vdW-DF2 run on Pt4InHf5 (space group C2/m, #12) (remark: doubtful: it includes the strain energy of another functional's geometry) finished: enthalpy of mixing ΔH_mix from the P-3m1 end members Hf3Pt2 and In3Pt2 = -90.57 meV atom⁻¹
RPA@r2SCAN run on Pt2In2Hf (space group C2/m, #12) (remark: doubtful: it includes the strain energy of another functional's geometry) finished: enthalpy of mixing ΔH_mix from the P-3m1 end members Hf3Pt2 and In3Pt2 = -104.7 meV atom⁻¹